DFT results

1. α-cristobalite SiO₂(101) surface with a single-silanol density of 4.9 nm⁻², reaction O-Co(C5H5)* + H2 → O-CoH* + CpH (co-reactant's ligand exchange; following O-H* + CoCp2 → O-Co(C5H5)* + CpH; the grafted Co is bonded to one O and one OH of the surface), slab model with a 1.63 nm² lateral cell: transition-state theory on rev-vdW-DF2//r2SCAN+rVV10 (remark: r2SCAN+rVV10 missed its lab check on barriers; a spin crossing wasn't calculated; its electronic state is in doubt; the products lie above the transition state; the reference surface isn't in its lowest form) lg(r/s⁻¹) per free surface site, gas → TS, 1 Torr, 100 °C -0.9, lg(r/s⁻¹) per free surface site, gas → TS, 1 Torr, 200 °C 0.0, lg(r/s⁻¹) per free surface site, gas → TS, 1 Torr, 300 °C 0.6, lg(r/s⁻¹) per free surface site, gas → TS, 1 Torr, 400 °C 1.0